Computed values

[GGA-PBEsol] ordered Sn0.4Si0.6 [Imm2], in the Ge2Si3 lattice (remark: doubtful): density of electronic states g(E) within roughly 0.2 eV on either side of the Fermi level = 0.075 states/eV per atom
[GGA-PBE] TiMoN2O2 [C2/m], (010) biaxial strain, ε = -1%: average electron effective mass = 0.99 m0
[PBEsol+D3] SrMgSe2 [R-3m], (0001) biaxial strain, ε = +0.75%: calculated electronic band gap = 2.28 eV
[GGA-PBEsol] CsCdN3O6 [R3]: low-frequency dielectric constant = 6.8
[PBE0] MgScS2I [I-4m2], +0.75% biaxial strain in the (001) plane: calculated E_g^dir = 3.898 eV
[r²SCAN] Sc2NBr3 [Ibam], at a pressure of 3 GPa: unit-cell edge length a = 6.576 Å, b = 12.39 Å, c lattice constant = 6.002 Å, crystallographic density D_x = 4.667 g/cm³, mean nearest-neighbor separation = 2.423 Å, average distance from the Sc site to its 2 nearest neighbors = 2.116 Å
[optB86b-vdW] Mo3VS5Se3 [P3m1]: density of electronic states g(E) within roughly 0.4 eV on either side of the Fermi level = 0.169 states/eV per atom, spin polarization around the Fermi energy = -16.33 %, highest spin moment of any atom = 0.680 μ_B
[r²SCAN] ordered Ga0.75Al0.25As0.25P0.5Sb0.25 [Amm2]: V/N = 22.9 A^3/atom
[r²SCAN] Ag3In3Bi2 [Pm], (001) biaxial strain, ε = -2%: V/N = 24.7 A^3/atom
[WC] MoSSe, two-dimensional (2D) nanosheet, biaxial in-plane strain ε = +3%: lowest ω_opt(Γ) (< 0 if imaginary) = 200.0 1/cm
[r²SCAN] Sc5GaN6 [C2/m]: hole effective mass (harmonic mean over directions) = 0.378 m0
[LDA] Ba2TiSnO6 [P4/mmm], +3% [100] uniaxial strain, lateral dimensions fixed: calculated E_g^dir = 2.554 eV